First-principles data

an O vacancy with 2 N in place of 2 O beside it near the interface of monoclinic HfO2(001) on amorphous SiO2, 0.2 Å into the monoclinic HfO2 from interface 1; TASK (remark: one site in one model; a metastable level in HSE06; involves a charge at which two N have bonded as N2 or its anion; the defect moves or rebonds away from this site; its depth differs with its charge; the same calculation in HSE06 missed its lab check); ε(+6/+5) − E_VBM (monoclinic HfO₂) 3.66 eV